We ran r2SCAN+U on tetragonal K$_{2}$NaVOF$_{5}$ (I4mm, #107) and found that its local magnetic moment on V is 0.74 Bohr magnetons and its local magnetic moment on O is -0.10 Bohr magnetons.
We ran r²SCAN on orthorhombic Ca$_{2}$AuGa$_{3}$ (Fmmm, #69) and found that its occupation n_5d per Au atom is 9.7, its DOS-weighted average of E − E$_{F}$ over occupied Au 5d states is -4.78 eV, its occupation n_4s per Ga atom is 1.3, its DOS-weighted average of E − E$_{F}$ over occupied Ga 4s states is -6.39 eV, its occupation n_4p per Ga atom is 2.6 and its DOS-weighted average of E − E$_{F}$ over occupied Ga 4p states is -2.45 eV.